First-principles data

PET-OMat-S+D3(BJ) (machine-learned potential) gives the (110) surface plane of cubic BAs in No. 216 (20.4 Å film) a surface energy σ of 1.91 J/m2.

SCAN gives orthorhombic CaSi₂ in No. 70 a theoretical E_gap of 0.00 eV. As measured, CaSi2 (Cc type, tetragonal) has a band gap of 0 eV (a metal, no gap).

SevenNet-l3i5 (machine-learned potential) predicts that a neutral Hf(Ti) center (site 2 of 2) in orthorhombic HfZrTi₂O₈ in No. 25 (24-atom cell, from the pure elements) has a formation enthalpy of -1.50 eV.

r²SCAN predicts that an Al(Sn) center in half-Heusler HfNiSn (1 in 8) has a lattice constant a of 6.054 Å, an average distance from the dopant site to its 4 nearest neighbors of 2.579 Å and a change in cell volume per atom of -0.779 %.

GGA-PBE gives tetragonal HfZrN₂ in No. 141 (remark: doubtful: it includes the strain energy of another functional's geometry) an E_form of -1.75 eV per atom.

r²SCAN+SOC predicts that a Zn(Al) center (next to 3 Al, 3 Cu, 3 Ni and 1 Pt) in rhombohedral PtNiCuAl₃ in No. 160 (1 in 12) (remark: doubtful: it includes the strain energy of another functional's geometry) has a ΔE_sub of 0.71 eV.

mBJ predicts that a neutral v(Ge) center in tetragonal GeSi₃ in No. 115 (64-atom cell) has a maximum spin magnetic moment on a single atom of 0.000 μ_B.

HSE predicts that an In(Si) center in rhombohedral Mg₂SiGeO₆ in No. 146 (1 in 4) has a theoretical largest spacing between adjacent energy levels near the Fermi level of 5.387 eV, a theoretical energy separation between the highest filled and lowest empty states of 0.000 eV, a total spin moment ms of the cell of 1 μ_B and a maximum spin magnetic moment on a single atom of 0.097 μ_B.

HSE03 gives a thin film exposing the (110) face of HfNiSi (about 10 Å thick (on the ordered crystal's own axes), with Pd for the outermost Hf) a theoretical E_gap of 0.00 eV.

LDA gives the (112̄0) surface plane of rhombohedral Si₂CGe in No. 160 (10.0 Å film) (remark: doubtful: the cell, or its vacuum, may be too small for this result) a surface energy σ of 0.65 J/m2.

optB88-vdW gives an isolated sheet of orthorhombic TiPBr in No. 59 (2 layers) an electronic density of states near the Fermi level (within about 0.2 eV) of 0.185 states/eV per atom.

B3LYP predicts that a P(O) center (site 2 of 3) in rhombohedral CaMg₄O₅ in No. 166 (6.67% P) has a theoretical largest spacing between adjacent energy levels near the Fermi level of 3.187 eV, a theoretical energy separation between the highest filled and lowest empty states of 0.000 eV, a total spin moment ms of the cell of 1 μ_B and a maximum spin magnetic moment on a single atom of 0.339 μ_B.